{"formula": "Sr-gehlenite (Sr2Al2SiO7)", "sg": "#35", "xc": "DFT-r2SCAN", "formation energy [eV/atom]": -3.31, "measured": "Sr2Al2SiO7 (P-421m): formation enthalpy = -941.83 kcal/mol, or -3.4035 eV/atom (298 K)"}
{"formula": "manganese gallium fluoride MnGaF5", "sg": "#15", "xc": "r2SCAN+U", "formation energy [eV/atom]": -2.92}